Calculated properties

tetragonal Hf<sub>3</sub>Nb<sub>4</sub>Ag (space group P4/mmm) | GGA-PBEsol | ω<sub>ln</sub>: 14.2 meV | London penetration depth λ<sub>L</sub> in the clean limit: 61 nm | superconducting coherence length in the clean limit: 39 nm | Fermi-surface variation of the superconducting energy gap Δ: 50 % | λ⟨ω²⟩: 226 meV²
cubic Sc2TcZn (space group Fm-3m, #225) | GGA-PBEsol | ω<sub>ln</sub>: 16.4 meV | London penetration depth λ<sub>L</sub> in the clean limit: 49 nm | superconducting coherence length in the clean limit: 454 nm | λ⟨ω²⟩: 190 meV²